Computed values

Cr<sub>2</sub>(OH)<sub>3</sub>Cl<sub>3</sub> [Fdd2, #43] was studied in r²SCAN+U (remark: not an altermagnet, but too close in energy to one to be ranked), where its spin polarisation of a current along its best direction equals 0.00 %, its largest altermagnetic splitting equals 0.00 eV and its mean altermagnetic splitting equals 0.000 eV. BiCuTiO<sub>4</sub> [Cmme, #67] was studied in r²SCAN+rVV10, where its volume equals 13.7 Å³ per atom. FeSiAsTe [P1] was studied in r2SCAN meta-GGA, where its bulk modulus equals 24 GPa. CaIn<sub>2</sub>TiO<sub>6</sub> [R3, #146] was studied in r2SCAN meta-GGA, where its formation energy equals -2.60 eV per atom. Cs<sub>2</sub>BaTiSe<sub>5</sub> [P2<sub>1</sub>, #4] was studied in rev-vdW-DF2, where its volume equals 31.6 Å³ per atom. Within PBEsol+DMFT at 600 K, BiFe<sub>2</sub>O<sub>5</sub> [Pbam, #55] (double counting: following, bands: pbesol, kelvin: 600) is found to have a magnetic ions' share of the states at the poorer edge of that gap of 17 %. Within r2SCAN meta-GGA, LiNbO3-type MgTiO<sub>3</sub> is found to have a density of 3.92 g/cm³, an energy above competing phases of 21 meV/atom and a cohesive energy of 6.20 eV/atom. Measurements on MgTiO3 (hexagonal, R-3) find a density of 4 g/cm³ (approximate). Ag<sub>4</sub>CoS<sub>3</sub> [I4/mmm, #139] was studied in r²SCAN+rVV10, where its density equals 7.34 g/cm³, its energy above competing phases equals 250 meV/atom, its cohesive energy equals 3.36 eV/atom and its states at Fermi level equals 0.45 per eV per atom. Within r²SCAN+rVV10, NiGa2Sb3 [P4/mmm] is found to have a theoretical band gap of 0.00 eV. Within r²SCAN+U, Ag<sub>2</sub>HfV<sub>2</sub>O<sub>8</sub> [P-3, #147] (without spin polarization) is found to have a volume of 15.5 Å³ per atom. Within r²SCAN+rVV10, RhOSe [P2<sub>1</sub>/c, #14] is found to have a formation energy of -0.56 eV per atom. A (2 0 1)-oriented surface of V<sub>5</sub>CrGa<sub>3</sub>N<sub>3</sub> [C2/m, #12] was studied in r2SCAN meta-GGA, where its work function equals 4.31 eV. SnMoN<sub>2</sub> [Pbca, #61] was studied in r²SCAN+rVV10, where its net magnetic moment equals 0.00 μB per atom. LaYCo<sub>2</sub>Ni<sub>6</sub>B<sub>2</sub> [P6/mmm, #191] was studied in r2SCAN meta-GGA, where its volume equals 12.6 Å³ per atom. Li<sub>3</sub>InP<sub>2</sub> [I-42d, #122] was studied in r2SCAN meta-GGA, where its volume equals 18.0 Å³ per atom. Within r²SCAN+rVV10, Ni2SeS [P-4] is found to have a net magnetic moment of 0.00 μB per atom. K2Ag3AuTe3 [C2/m] was studied in r²SCAN+rVV10, where its volume equals 28.1 Å³ per atom. high-pressure δ-V<sub>2</sub>O<sub>5</sub> was studied in r²SCAN+U, where its density equals 4.23 g/cm³ and its energy above competing phases equals 46 meV/atom. Measurements on V2O5 (orthorhombic, Pmmn) find a density of 3.35 g/cm³. Within r2SCAN meta-GGA, VCrMn<sub>4</sub>Co<sub>6</sub>B<sub>6</sub> [Pmm2, #25] is found to have a shear modulus of 163 GPa and a Young's modulus of 399 GPa. V<sub>5</sub>Mn<sub>4</sub>C<sub>2</sub> [I4/mmm, #139] was studied in r2SCAN meta-GGA, where its bulk modulus equals 137 GPa. Within r2SCAN meta-GGA, Mn2Ti7Nb2N9 [I4/mmm] is found to have a shear modulus of 162 GPa and a Young's modulus of 400 GPa. Within diffusion Monte Carlo on cohesion (with LDA's fixed nodes, against r²SCAN+rVV10), ScTeI [Pmmn, #59] is found to have a correction by diffusion Monte Carlo to the cohesive energy of -0.19 eV per atom. Al<sub>5</sub>Sb<sub>4</sub>P [P2<sub>1</sub>, #4] was studied in r²SCAN+rVV10, where its volume equals 27.1 Å³ per atom. Within r2SCAN meta-GGA, Ge<sub>3</sub>N<sub>4</sub> [P-3m1, #164] is found to have a volume of 11.2 Å³ per atom. Within HSE06 hybrid DFT, CO [Pnma] is found to have a theoretical least direct gap of 7.48 eV. Within r²SCAN+rVV10, Ag<sub>2</sub>Be<sub>2</sub>SnS<sub>5</sub> [C2, #5] is found to have a theoretical least direct gap of 1.10 eV. Li<sub>2</sub>BeCl<sub>4</sub> [Pnma, #62] was studied in r²SCAN0, where its theoretical least direct gap equals 9.06 eV, its density equals 2.10 g/cm³ and its energy above competing phases equals -11 meV/atom. Y2Ge3N4 [Imm2] was studied in r2SCAN meta-GGA, where its volume equals 14.4 Å³ per atom. Within r2SCAN meta-GGA, ScSbO<sub>4</sub> [P2/c, #13] is found to have a shear modulus of 90 GPa and a Young's modulus of 232 GPa. TaWOs<sub>4</sub>Al<sub>2</sub> [P4/mmm, #123] was studied in r2SCAN meta-GGA, where its shear modulus equals 154 GPa and its Young's modulus equals 394 GPa. A (1 1 0)-oriented surface of BeAl<sub>2</sub>SiN<sub>4</sub> [Pmn2<sub>1</sub>, #31] was studied in r2SCAN meta-GGA, where its ionization potential equals 6.08 eV. Within r²SCAN+rVV10, NbPTe<sub>3</sub>Se [P1, #1] is found to have a density of 6.17 g/cm³, an energy above competing phases of 62 meV/atom, a cohesive energy of 3.81 eV/atom and a states at Fermi level of 0.26 per eV per atom.